Calculated properties

With DFT-HSE06, we obtain for La₄Mg₃Ga in R3̄m, no. 166 (at 2 GPa) a volume of 28.7 Å³/atom. With DFT-HSE06, we obtain for AlPO2S2 in P1 a calculated band gap of 4.66 eV. Calculations on TiPdB in P-3m1 with MACE-MPA-0 (machine-learned potential) (remark: without LO-TO splitting) yield a highest zone-center phonon frequency of 688 cm-1. With BEEF-vdW, we obtain for TaCoRh in C2/m, no. 12 (-0.5% biaxial strain in the (001) plane) a density of states within about 0.2 eV of the Fermi level of 0.780 states/eV per atom, an energy relative to the unstrained cell of 0.969 meV/atom and a mean in-plane stress, positive in tension of -2.045 GPa.